DFT results

Formula  Symmetry  System  Theory  Remark  Result  lab value
Ag2Hg2Sc2TeS5  P1, triclinic  -  HISS  -  calculated Eg (direct) 1.960 eV  -
Al7NAs6  R3, rhombohedral  -  evGW0@PBEsol  -  calculated Eg (direct) 2.130 eV  -
La3Si2N3O4  I-4m2, tetragonal  -  r2SCAN+D3(BJ)-ATM  -  calculated Eg (direct) 2.174 eV  -
CsIrSe2  R3m, rhombohedral  -  rSCAN  -  calculated Eg (direct) 1.486 eV  -
ordered GaP0.5As0.5  P3m1, trigonal  (0001) biaxial strain, ε = +0.5%  GGA-PBEsol  -  calculated Eg (direct) 0.746 eV  GaP0.5As0.5 (alloy, F-43m): smallest direct gap = 2.04 eV (polycrystal, 1e+17 carriers per cm³, 300 K, electroreflectance)
Pb3SnO6  R-3, rhombohedral  +1% strain applied along the [11-20] axis  RS-DDH  -  calculated Eg (direct) 2.520 eV  -
In2PbBr2I2  C2/m, monoclinic  -  GGA-PBEsol  -  calculated Eg (direct) 1.390 eV  -
CBrN  Pmmn, orthorhombic  -  rVV10  -  calculated Eg (direct) 4.539 eV  -
GeSi2  I4_1/amd, tetragonal  -1% strain applied along the [100] axis  GGA-PBEsol  -  calculated Eg (direct) 0.318 eV  -
CsPbBiF6  P312, trigonal  -  LDA  -  calculated Eg (direct) 3.176 eV  -
delafossite CuAlO2  R-3m, rhombohedral  -  PBE0  -  calculated Eg (direct) 4.839 eV  -
ScSi2TaO8  I-4m2, tetragonal  -  B1WC  -  calculated Eg (direct) 5.419 eV  -
SrGeSSe  P4/mmm, tetragonal  -  HSE  -  calculated Eg (direct) 1.084 eV  -
ordered In0.5Ga0.5S  P2_1/m, monoclinic  (010) biaxial strain, ε = +2.4%  r2SCANh  -  calculated Eg (direct) 2.114 eV  -
Mg3ZnGe2O8  P-3m1, trigonal  -  DSH  -  calculated Eg (direct) 6.956 eV  -
Cs4ZnP2  R-3m  +1.6% biaxial strain in the (0001) plane, other dimensions held  PBEsol+D3(BJ)  -  calculated Eg (direct) 1.005 eV  -
TiSiO4  I-4, tetragonal  (001) biaxial strain, ε∥ = +3%, ε⊥ = 0  HSE12s  -  calculated Eg (direct) 6.033 eV  -
TiW2O8  P-3m1, trigonal  same cell size and shape as HfW2O8  rVV10  doubtful: it relaxed to a cell whose proportions differ from the given one's by over 8%  calculated Eg (direct) 2.342 eV  -
Li4SrSb2  R-3m, rhombohedral  +1.5% [1-100]/[0001] shear strain  LDA  -  calculated Eg (direct) 1.392 eV  -
B2PSb  R3m, rhombohedral  +1% strain applied along the [11-20] axis  HSE  -  calculated Eg (direct) 1.632 eV  -
Ba2Ca2IBr7  Cm, monoclinic  same cell size and shape as Sr2Ca2IBr7  DD-r2SCANH  -  calculated Eg (direct) 6.271 eV  -
CaCdPH  P6_3mc, hexagonal  -  B3PW91  -  calculated Eg (direct) 2.729 eV  -
Ga2Al2P3Sb  P3m1  -  HSE  -  calculated Eg (direct) 0.517 eV; directionally averaged hole effective mass (harmonic mean) 0.210 m0  -
ordered In0.25Al0.75P  Amm2, orthorhombic  -  r²SCAN  -  calculated Eg (direct) 1.804 eV  -
HgGaAlS3Se  P1, triclinic  (010) biaxial strain, ε = -2%  HISS  -  calculated Eg (direct) 2.974 eV  -
LiHTe  Ama2, orthorhombic  -  GGA-PBEsol  -  calculated Eg (direct) 1.917 eV  -
MgS  P4_2/mnm, tetragonal  same cell size and shape as MgSe  r²SCAN  -  calculated Eg (direct) 3.419 eV  -
BaSrSn2Te4  P2/m  -  HISS+SOC  -  calculated Eg (direct) 1.658 eV  -
Na3Ag2AuF6  C2/m  +1.6% biaxial strain in the (001) plane, other dimensions held  r2SCANh  -  calculated Eg (direct) 3.247 eV  -
HfSH2  R3m, rhombohedral  -  HSE  -  calculated Eg (direct) 1.186 eV  -
ZnSnN2  R-3m, rhombohedral  -  AM05  -  calculated Eg (direct) 0.771 eV  -
Ba2GeSe4  Ama2, orthorhombic  (001) biaxial strain, ε∥ = -2.4%, ε⊥ = 0  r2SCAN+SOC  -  calculated Eg (direct) 2.256 eV  -